Crystal & Symmetry & Case & Theory & Remark & Result \\
\hline
scandium oxide Sc₆O & P3̄1m, No. 162 & at 1 GPa & DFT (PBEsol) & - & electronic DOS in a window of about ±0.2 eV centered on the Fermi energy 1.457 states/eV per atom \\
CdSSeSn & P6̄m2, No. 187 & cell parameters taken from CdPbSSe & DFT (PBEsol) & without LO-TO splitting & highest Γ-point phonon frequency 210 cm-1 \\
Cd4ZnSeTe4 & I-4m2 & -0.75% biaxial strain in the (001) plane & HSE06 hybrid DFT & - & calculated min. direct gap 1.460 eV; E(ε) − E(0) 0.546 meV per atom; average in-plane normal stress (+ tensile, − compressive) -0.357 GPa \\
zirconium tin sulfide Zr₂Sn₃S₁₀ & P3̄m1, No. 164 & - & r2SCAN+D3(BJ) & without LO-TO splitting & highest Γ-point phonon frequency 362 cm-1 \\